Calculated properties

Formula  Case  lab value  Method  Computed bandgap energy [eV]
tetragonal rutile SnO$_2$  at 15 GPa  SnO2 (rutile, P42/mnm) at ambient pressure: band gap 3.59 eV  HSE06@PBE  3.53